{"compound": "AlGaIn₂O₆", "space_group": "R3", "system": "uniaxial ε_[0001] = +2%, ε⊥ = 0", "method": "GW (G0W0 from PBEsol)", "computed band-gap energy [eV]": 3.7}
{"compound": "AsGa₂N₃", "space_group": "Imm2", "method": "HSE06", "remark": "doubtful: the step to a band edge, which was taken from another method's bands, may not hold here", "computed band-gap energy [eV]": 0.7}
{"compound": "Sn₂LaNaO₆", "space_group": "I-42m", "method": "HSE06@PBE", "computed band-gap energy [eV]": 3.7}
{"compound": "InAlAg₂Te₄", "space_group": "I-4", "method": "HSE06@PBE", "computed band-gap energy [eV]": 1.4}